Simulation summary

Calculations on KLaTi2O6 (space group P4/mmm) with BLYP yield a cell volume per atom of 12.6 Å³/atom.
Calculations on Hf3ZrN4 (space group Cmmm) (-0.75% biaxial strain in the (001) plane) with PBEsol yield a N(E) within ~0.2 eV of EF of 0.290 states/eV per atom, a strain-induced change in total energy of 2.255 meV atom⁻¹ and a mean biaxial stress (tension positive) of -4.184 GPa.
Calculations on rhombohedral HfTa (space group R-3m) with MACE-MPA-0 (machine-learned potential) yield a cell volume per atom of 20.1 Å³/atom.
With PBEsol, we obtain for hexagonal ScTaN₂ (space group P6₃/mmc) (shear strain of +4.5% between the [0001] and [1-100] directions) a mean distance to the closest neighbouring atom of 2.157 angstrom, a minimum first-shell distance around N of 2.146 angstrom and a d_max from N to its first coordination shell of 2.253 angstrom.